When GeSiON2 (Cm) is calculated with AFQMC on cohesion (with the RPA's size correction), the cohesive energy by AFQMC is 5.50 eV per atom and the share of the cohesive energy that comes from correlation is 39 %.

When LiFeRh2O5 (P21/m) is calculated with r²SCAN+U, the volume is 11 Å³ per atom.

When Bi2 Fe1 Te5 (#12) is calculated with r²SCAN+rVV10, the density is 7.06 g/cm³, the energy above competing phases is 50 meV/atom and the cohesive energy is 2.97 eV/atom.

We ran r²SCAN on Co3 Mn2 (#166) and found that its largest atomic moment is 3.42 μB, its magnetisation is 2.41 T, its size of the spin polarisation at Fermi level is 21 % and its lead of parallel spins over the best other order is 153 meV per magnetic atom.

We ran r²SCAN+rVV10 on WSe3 (P21/m) and found that its net magnetic moment is 0.0 μB per atom.

We ran r²SCAN on Ag2 Cd1 O4 Pb1 (#12) and found that its volume is 16 Å³ per atom.

When a (0 1 0)-oriented surface of Li1 N3 Si2 (#60) is calculated with r²SCAN, the surface energy is 2.2 J/m².

We ran r²SCAN+U on B1 Ni2 O4 (#62) and found that its net magnetic moment is 0.4 μB per atom.

When LuVO3 perovskite is calculated with r²SCANh, the volume is 11 Å³ per atom.

We ran r²SCAN on CoSnGe (P21) and found that its formation energy is 0.0 eV per atom.

When Co3 Na1 O12 Ru4 (#204) is calculated with r²SCAN, the bulk modulus is 235 GPa.

We ran HSE06 on Al23 K1 O34 (#38) and found that its volume is 11 Å³ per atom.

We ran r²SCAN on NaCaNi2Ti8N12 (Pmma) and found that its formation energy is -1.4 eV per atom.

When Mo3TcO11 (Cm) is calculated with r²SCAN+U, the gain of the lowest order found, collinear or not, over the try's own is 0.0 meV per magnetic atom, the gain of a non-collinear order with the crystal held is 0.0 meV per magnetic atom, the gain of a non-collinear order over the lowest collinear one is 0.0 meV per magnetic atom, the gain of a non-coplanar order over the lowest flat or collinear one is 0.0 meV per magnetic atom, the lead of the lowest order, collinear or not, over parallel spins is 169 meV per magnetic atom and the magnetisation with spins free to turn is 0.00 T.

We ran r²SCAN on Li1 O12 Ta12 (#229) and found that its net magnetic moment is 0.0 μB per atom.

We ran r²SCAN on Hf1 Mn3 Rh4 (#229) and found that its bulk modulus is 185 GPa.

We ran r²SCAN+rVV10 on Ba1 Pb2 Sn4 Sr2 (#12) and found that its volume is 34 Å³ per atom.

We ran r²SCAN on spinel CoCr2O4 and found that its largest atomic moment is 2.42 μB, its magnetisation is 0.49 T and its lead of parallel spins over the best other order is -83 meV per magnetic atom. Measurements on it find a saturation moment per atom of 0.0257 μB (spinel).

We ran r²SCAN on ThMnFeGa2 (I-4m2) and found that its volume is 19 Å³ per atom.

We ran r²SCAN on N1 Sc4 (#10) and found that its density is 3.33 g/cm³, its energy above competing phases is 26 meV/atom, its cohesive energy is 5.03 eV/atom and its states at Fermi level is 0.67 per eV per atom.

We ran r²SCAN on B1 Y3 (#63) (remark: the magnetic order is undecided) and found that its largest atomic moment is 0.46 μB, its magnetisation is 0.19 T, its size of the spin polarisation at Fermi level is 4 % and its lead of parallel spins over the best other order is 1 meV per magnetic atom.

We ran r²SCAN+DMFT at 600 K with a fixed double counting on Fe1 S1 (#13) (double counting: fixed, bands: r2scan, kelvin: 600) and found that its magnetic ions' share of the states at the poorer edge of the gap by DMFT, taken as 0 if there is no gap or a wide band sets it is 0.00 %.

We ran r²SCAN on Al4 Co3 Rh4 Zn1 (#123) and found that its volume is 13 Å³ per atom.

We ran r²SCAN+U on F2 Te1 V1 (#141) and found that its largest atomic moment is 1.62 μB, its magnetisation is 0.27 T, its size of the spin polarisation at Fermi level is 99 % and its lead of parallel spins over the best other order is 10.1 meV per magnetic atom.